Simulation summary

crystal; symmetry; case; method; remark; RPBE activation energy for N2 dissociation from the gas phase [eV]; DFT-RPBE transition state energy for dissociative chemisorption of N2 [eV]
tetragonal Pt4Cd3In intermetallic; I4/mmm; (114) facet; RPBE; on (114), next to In and Pt; 4.61; 4.61